DFT results

(11-20) delta-tungsten mononitride surface [P-6m2, #187], 11.5-Å-thick slab by GGA-PBE => work function φ 4.46 eV [lab value: WN (phase not stated): work function 5 eV (capacitor top electrode material)]